DFT results

Calculations on a neutral S interstitial in ReS8VW2 (Pmm2) (24-atom supercell, elemental reference states) with LDA (remark: doubtful: it includes the strain energy of another functional's geometry) yield a formation energy of 1.79 eV.

With r²SCAN, we obtain for a neutral Li interstitial in Sb3AsTe3 (C2/m) (42-atom cell, from the pure elements) (remark: doubtful: it includes the strain energy of another functional's geometry) a formation energy of -0.67 eV.

Calculations on a neutral H interstitial in NiAg8 (I4/mmm) (27-atom cell, from the pure elements) with rVV10 (remark: doubtful: it includes the strain energy of another functional's geometry) yield a formation energy of 0.35 eV.

With SCAN+rVV10, we obtain for a neutral Ga-on-Mg antisite (next to 4 Ga and 8 Mg) in Mg6GaSn (P4/mmm) (32-atom cell, from the pure elements) (remark: doubtful: it includes the strain energy of another functional's geometry) a formation energy of -0.20 eV.

Calculations on a neutral V vacancy (site 1 of 5) in V14MoIr (P4/mmm) (32-atom cell, from the pure elements) with HSE06 (remark: doubtful: it includes the strain energy of another functional's geometry) yield a formation energy of 3.19 eV.

Calculations on a neutral Ca vacancy defect in CaHg2 (P6/mmm) (supercell of 36 atoms, under mercury-rich conditions) with SevenNet-0 (machine-learned potential) yield a formation energy of 0.17 eV.

Calculations on a neutral As vacancy defect (site 1 of 3) in As2Ga3N (Pmm2) (24-atom supercell, elemental reference states) with LDA (remark: doubtful: it includes the strain energy of another functional's geometry) yield a formation energy of 2.41 eV.

With SOGGA, we obtain for a neutral Bi-on-La antisite in Rb2LaBiS4 (P2/m) (32-atom cell, from the pure elements) (remark: doubtful: it includes the strain energy of another functional's geometry) a formation energy of 4.33 eV.

Calculations on a neutral Ge interstitial in potassium germanium trichloride (P-1) (30-atom supercell, elemental reference states) with r²SCAN yield a formation energy of 2.28 eV.

Calculations on a neutral Ba vacancy defect in Ba2Pd4Sb3Sn (P-4m2) (30-atom supercell, elemental reference states) with r²SCAN yield a formation energy of 4.00 eV.

With SOGGA, we obtain for a neutral Ba vacancy defect in AuBaIn2Si (I4mm) (25-atom supercell, elemental reference states) (remark: doubtful: it includes the strain energy of another functional's geometry) a formation energy of 3.74 eV.

With r2SCAN+rVV10, we obtain for a neutral P vacancy defect (next to 2 Al and 2 Ga) in Al2Ga4N3P3 (P2) (24-atom supercell, elemental reference states) a formation energy of 1.64 eV.

Calculations on a neutral Te vacancy (next to 2 Ga and 1 In) in InGaTe3 (P1) (30-atom cell, from the pure elements) with r²SCAN yield a formation energy of 2.40 eV.

With HSE06, we obtain for a neutral Ta vacancy (site 2 of 2) in HfTa2Nb3C6 (P3m1) (48-atom cell, from the pure elements) (remark: doubtful: it includes the strain energy of another functional's geometry) a formation energy of 5.08 eV.

Calculations on a neutral Ti vacancy defect in SbTaTi (I4/mmm) (30-atom supercell, elemental reference states) with r²SCAN yield a formation energy of 1.28 eV.

Calculations on a neutral Bi vacancy defect in Bi2Cs5Cu (R-3m) (32-atom supercell, elemental reference states) with r2SCAN+D4 yield a formation energy of 3.45 eV.

Calculations on a neutral Te interstitial in Bi2La3Te (Immm) (30-atom supercell, elemental reference states) with r2SCAN+SOC (remark: doubtful: it includes the strain energy of another functional's geometry) yield a formation energy of 1.40 eV.

Calculations on a neutral Zn antisite on the Hg site (next to 2 S and 2 Te) in Hg2STe3Zn2 (Cm) (32-atom supercell, elemental reference states) with HSE06 (remark: doubtful: it includes the strain energy of another functional's geometry) yield a formation energy of -0.83 eV.

With GGA-PBEsol, we obtain for a neutral La interstitial in AgLaOSe (P4/nmm) (32-atom supercell, elemental reference states) (remark: doubtful) a formation energy of 3.39 eV.

With HSE06, we obtain for a neutral K-on-Cs antisite in CsK2InCl6 (R3) (40-atom cell, from the pure elements) a formation energy of 0.13 eV.

With LDA, we obtain for a neutral interstitial H atom in antiperovskite rubidium auride oxide (Pm-3m) (40-atom supercell, elemental reference states) a formation energy of 0.40 eV.

With GGA-PBEsol, we obtain for a neutral Sn interstitial in GeO8SiSn2 (C2) (24-atom supercell, elemental reference states) a formation energy of 0.59 eV.

Calculations on a neutral Nb vacancy defect (next to 1 Ge and 13 Nb) in GeNb8 (Fmmm) (supercell of 36 atoms, under germanium-rich conditions) with r²SCAN yield a formation energy of 2.77 eV.

With r2SCAN+D3(BJ), we obtain for a neutral Sc-on-Sb antisite (site 2 of 5) in ScSb5Se3Te6 (P1) (30-atom cell, from the pure elements) a formation energy of -3.60 eV.

With r²SCAN, we obtain for a neutral W antisite on the Li site in F6Li2W (P-31m) (27-atom supercell, elemental reference states) a formation energy of 9.20 eV.

Calculations on a neutral Ga antisite on the Ti site in GaNi2Ti2 (P4/mbm) (30-atom supercell, elemental reference states) with rMS-RPBEl (remark: doubtful: it includes the strain energy of another functional's geometry) yield a formation energy of 0.75 eV.

Calculations on a neutral interstitial Cu atom in vanadium trichloride (P-31m) (supercell of 24 atoms, under vanadium-rich conditions) with HSE06+D3(BJ) (remark: doubtful: it includes the strain energy of another functional's geometry) yield a formation energy of 0.73 eV.

Calculations on a neutral O vacancy defect in BaIrO6Pt (P312) (27-atom supercell, elemental reference states) with SevenNet-0 (machine-learned potential) yield a formation energy of 1.88 eV.

Calculations on a neutral N vacancy defect (site 2 of 3) in AsGa4N3 (Pmn21) (32-atom supercell, elemental reference states) with LDA (remark: doubtful: it includes the strain energy of another functional's geometry) yield a formation energy of 3.24 eV.

With MS-B86bl, we obtain for a neutral Y vacancy in LaYOs4 (F-43m) (48-atom cell, from the pure elements) (remark: doubtful: it includes the strain energy of another functional's geometry) a formation energy of 4.34 eV.

With GGA-PBEsol, we obtain for a neutral Y interstitial in Ga5YZn (P4/mmm) (28-atom supercell, elemental reference states) a formation energy of -2.69 eV.

Calculations on a neutral Hf vacancy defect in HfN4Y2Zr (P2/m) (64-atom supercell, elemental reference states) with r²SCAN (remark: doubtful) yield a formation energy of 3.64 eV.